First-principles data

| Crystal | Space group | Method | Remark | Result |
|---|---|---|---|---|
| Ti2SbTe2 | R-3m | rVV10 | - | second-order elastic constant C33 57.18 GPa; second-order elastic constant C44 17.85 GPa; Poisson's ratio (Voigt–Reuss–Hill average) 0.280 |
| Ti2NbMoC4 | R-3m | GGA-PBEsol | - | second-order elastic constant C33 530.6 GPa; second-order elastic constant C44 226.3 GPa; Poisson's ratio (Voigt–Reuss–Hill average) 0.225; longitudinal acoustic velocity (polycrystalline average) 9.242 km s⁻¹; polycrystalline transverse sound velocity 5.505 km s⁻¹; θ_D from elastic constants 836.2 K |
| BaPdZnSb2 | P4/nmm | GGA-PBEsol | - | second-order elastic constant C33 88.86 GPa; second-order elastic constant C44 36.91 GPa; Poisson's ratio (Voigt–Reuss–Hill average) 0.323; longitudinal acoustic velocity (polycrystalline average) 3.698 km s⁻¹; polycrystalline transverse sound velocity 1.890 km s⁻¹; θ_D from elastic constants 217.4 K |
| Pt2CuGa | P4/mmm | GGA-PBEsol | - | second-order elastic constant C33 276.2 GPa; second-order elastic constant C44 89.19 GPa; Poisson's ratio (Voigt–Reuss–Hill average) 0.335; longitudinal acoustic velocity (polycrystalline average) 4.570 km s⁻¹; polycrystalline transverse sound velocity 2.275 km s⁻¹; θ_D from elastic constants 316.9 K |
| Sc2ZnAl3 | P63/mmc | GGA-PBEsol | - | second-order elastic constant C33 169.7 GPa; second-order elastic constant C44 63.41 GPa; Poisson's ratio (Voigt–Reuss–Hill average) 0.207; longitudinal acoustic velocity (polycrystalline average) 6.908 km s⁻¹; polycrystalline transverse sound velocity 4.198 km s⁻¹; θ_D from elastic constants 533.6 K |
| Ti3AsSe3 | P63/m | GGA-PBEsol | - | second-order elastic constant C33 134.5 GPa; second-order elastic constant C44 58.76 GPa; Poisson's ratio (Voigt–Reuss–Hill average) 0.235; longitudinal acoustic velocity (polycrystalline average) 4.922 km s⁻¹; polycrystalline transverse sound velocity 2.898 km s⁻¹; θ_D from elastic constants 346.9 K |
| LaFeAl2O6 | R3 | GGA-PBEsol | not the ground state | second-order elastic constant C33 330.0 GPa; second-order elastic constant C44 86.82 GPa; max. atomic spin moment m_s 3.868 Bohr magnetons; Poisson's ratio (Voigt–Reuss–Hill average) 0.272 |
| YRhZn | P-62m | GGA-PBEsol | - | second-order elastic constant C33 136.7 GPa; second-order elastic constant C44 52.58 GPa; Poisson's ratio (Voigt–Reuss–Hill average) 0.355; longitudinal acoustic velocity (polycrystalline average) 4.534 km s⁻¹; polycrystalline transverse sound velocity 2.149 km s⁻¹; θ_D from elastic constants 273.3 K |
| Ti5Ru4Zn | P4/mmm | GGA-PBEsol | - | second-order elastic constant C33 303.2 GPa; second-order elastic constant C44 95.04 GPa; Poisson's ratio (Voigt–Reuss–Hill average) 0.284; longitudinal acoustic velocity (polycrystalline average) 6.424 km s⁻¹; polycrystalline transverse sound velocity 3.529 km s⁻¹; θ_D from elastic constants 482.8 K |
| Sc6IrO12 | R-3 | GGA-PBEsol | - | second-order elastic constant C33 298.7 GPa; second-order elastic constant C44 90.82 GPa; max. atomic spin moment m_s 1.268 Bohr magnetons; Poisson's ratio (Voigt–Reuss–Hill average) 0.316; longitudinal acoustic velocity (polycrystalline average) 7.253 km s⁻¹; polycrystalline transverse sound velocity 3.761 km s⁻¹ |
| HfTiGe | P-62m | GGA-PBEsol | - | second-order elastic constant C33 202.2 GPa; second-order elastic constant C44 108.6 GPa; Poisson's ratio (Voigt–Reuss–Hill average) 0.250; longitudinal acoustic velocity (polycrystalline average) 5.255 km s⁻¹; polycrystalline transverse sound velocity 3.034 km s⁻¹; θ_D from elastic constants 387.9 K |
| CoCu5Sn6 | R-3 | GGA-PBEsol | - | second-order elastic constant C33 171.2 GPa; second-order elastic constant C44 65.55 GPa; Poisson's ratio (Voigt–Reuss–Hill average) 0.318; longitudinal acoustic velocity (polycrystalline average) 4.302 km s⁻¹; polycrystalline transverse sound velocity 2.221 km s⁻¹; θ_D from elastic constants 283.0 K |
| ZrNbCN | P3m1 | GGA-PBEsol | - | second-order elastic constant C33 552.9 GPa; second-order elastic constant C44 132.9 GPa; Poisson's ratio (Voigt–Reuss–Hill average) 0.262 |
| La5NS4 | I4/mmm | GGA-PBEsol | - | second-order elastic constant C33 207.7 GPa; second-order elastic constant C44 27.61 GPa; Poisson's ratio (Voigt–Reuss–Hill average) 0.282; longitudinal acoustic velocity (polycrystalline average) 5.055 km s⁻¹; polycrystalline transverse sound velocity 2.783 km s⁻¹; θ_D from elastic constants 323.2 K |
| RuPt8 | I4/mmm | GGA-PBEsol | - | second-order elastic constant C33 387.1 GPa; second-order elastic constant C44 106.7 GPa; Poisson's ratio (Voigt–Reuss–Hill average) 0.363; longitudinal acoustic velocity (polycrystalline average) 4.467 km s⁻¹; polycrystalline transverse sound velocity 2.071 km s⁻¹; θ_D from elastic constants 282.6 K |
| Hf5NbN6 | R32 | HSE06 | - | second-order elastic constant C33 599.0 GPa; second-order elastic constant C44 134.1 GPa; Poisson's ratio (Voigt–Reuss–Hill average) 0.244 |
| HfZn3Ga3 | R-3m | HSE06 | - | second-order elastic constant C33 147.4 GPa; second-order elastic constant C44 34.86 GPa; Poisson's ratio (Voigt–Reuss–Hill average) 0.245 |
| Sr2SbBr | I41/amd | SOGGA | - | second-order elastic constant C33 45.29 GPa; second-order elastic constant C44 11.74 GPa; Poisson's ratio (Voigt–Reuss–Hill average) 0.240; longitudinal acoustic velocity (polycrystalline average) 3.390 km s⁻¹; polycrystalline transverse sound velocity 1.983 km s⁻¹; θ_D from elastic constants 201.0 K |
| Ca2PtAl3 | R-3m | HSE12s | - | second-order elastic constant C33 165.7 GPa; second-order elastic constant C44 54.23 GPa; Poisson's ratio (Voigt–Reuss–Hill average) 0.218 |
| RhBiS2 | R-3m | GGA-PBEsol | - | second-order elastic constant C33 205.3 GPa; second-order elastic constant C44 6.18 GPa; Poisson's ratio (Voigt–Reuss–Hill average) 0.393 |
| Ba3Pd2Ag7 | R-3m | GGA-PBEsol | - | second-order elastic constant C33 96.00 GPa; second-order elastic constant C44 21.18 GPa; Poisson's ratio (Voigt–Reuss–Hill average) 0.350; longitudinal acoustic velocity (polycrystalline average) 3.294 km s⁻¹; polycrystalline transverse sound velocity 1.580 km s⁻¹; θ_D from elastic constants 188.2 K |
| ordered Hf0.5Ti1.5Pd | P4mm | GGA-PBEsol | - | second-order elastic constant C33 181.6 GPa; second-order elastic constant C44 86.83 GPa; Poisson's ratio (Voigt–Reuss–Hill average) 0.320; longitudinal acoustic velocity (polycrystalline average) 5.117 km s⁻¹; polycrystalline transverse sound velocity 2.634 km s⁻¹; θ_D from elastic constants 345.7 K |
| Hf3Zr3GaSb2 | P-62m | GGA-PBEsol | - | second-order elastic constant C33 169.7 GPa; second-order elastic constant C44 77.72 GPa; Poisson's ratio (Voigt–Reuss–Hill average) 0.277; longitudinal acoustic velocity (polycrystalline average) 4.670 km s⁻¹; polycrystalline transverse sound velocity 2.594 km s⁻¹; θ_D from elastic constants 312.1 K |
| Rh3Al4 | R-3m | GGA-PBEsol | - | second-order elastic constant C33 273.8 GPa; second-order elastic constant C44 57.25 GPa; Poisson's ratio (Voigt–Reuss–Hill average) 0.312; longitudinal acoustic velocity (polycrystalline average) 6.286 km s⁻¹; polycrystalline transverse sound velocity 3.283 km s⁻¹; θ_D from elastic constants 448.2 K |
| LaZnSi | I41md | GGA-PBEsol | - | second-order elastic constant C33 177.3 GPa; second-order elastic constant C44 62.01 GPa; Poisson's ratio (Voigt–Reuss–Hill average) 0.212; longitudinal acoustic velocity (polycrystalline average) 5.206 km s⁻¹; polycrystalline transverse sound velocity 3.148 km s⁻¹; θ_D from elastic constants 371.6 K |
| YNi2Cu4 | I4/mmm | GGA-PBEsol | - | second-order elastic constant C33 270.1 GPa; second-order elastic constant C44 50.35 GPa; Poisson's ratio (Voigt–Reuss–Hill average) 0.337; longitudinal acoustic velocity (polycrystalline average) 5.120 km s⁻¹; polycrystalline transverse sound velocity 2.539 km s⁻¹; θ_D from elastic constants 360.0 K |
| V4W5 | I4/mmm | GGA-PBEsol | - | second-order elastic constant C33 429.1 GPa; second-order elastic constant C44 71.70 GPa; Poisson's ratio (Voigt–Reuss–Hill average) 0.350 |
| Sc2CF2 | P-3m1 | vdW-DF3-opt1 | - | second-order elastic constant C33 51.20 GPa; second-order elastic constant C44 64.24 GPa; Poisson's ratio (Voigt–Reuss–Hill average) 0.197 |
| Ta2W2O11 | R-3m | rVV10 | - | second-order elastic constant C33 40.44 GPa; second-order elastic constant C44 19.18 GPa; Poisson's ratio (Voigt–Reuss–Hill average) 0.298 |
| Hf2VN3 | P-3m1 | GGA-PBEsol | doubtful | second-order elastic constant C33 461.9 GPa; second-order elastic constant C44 212.6 GPa; Poisson's ratio (Voigt–Reuss–Hill average) 0.253; longitudinal acoustic velocity (polycrystalline average) 6.559 km s⁻¹; polycrystalline transverse sound velocity 3.770 km s⁻¹; θ_D from elastic constants 570.0 K |
| ordered PdIn0.5Ga0.5 | P63/mmc | GGA-PBEsol | - | second-order elastic constant C33 149.3 GPa; second-order elastic constant C44 61.43 GPa; Poisson's ratio (Voigt–Reuss–Hill average) 0.344; longitudinal acoustic velocity (polycrystalline average) 4.483 km s⁻¹; polycrystalline transverse sound velocity 2.184 km s⁻¹; θ_D from elastic constants 285.1 K |
| Sc5Bi3S | P63/mcm | GGA-PBEsol | - | second-order elastic constant C33 126.1 GPa; second-order elastic constant C44 40.79 GPa; Poisson's ratio (Voigt–Reuss–Hill average) 0.256 |